Computed values

## Mg2Pt in Pnma
DFT-r2SCAN results
calculated band gap: 0.00 eV

## Na3ScCl6 in #14
DFT-HSE06 results
calculated band gap: 5.67 eV

## NaCaAs in Pnma
an optimally tuned hybrid with spin-orbit coupling results
calculated band gap: 2.06 eV

## AlB2-type ytterbium diboride
DFT-PBE results
calculated band gap: 0.00 eV